Simulation summary

- Co substituting for Ni at the Σ5 (310)[001] symmetric tilt grain boundary in NiAl with the CsCl structure, Ni-site substitution, d = 1.2 Å from the GB plane, GB area per solute 0.78 nm²: DFT (r2SCAN) (remark: not checked against measurements) segregation energy from a substitutional site in bulk NiAl (negative if bound) 0.16 eV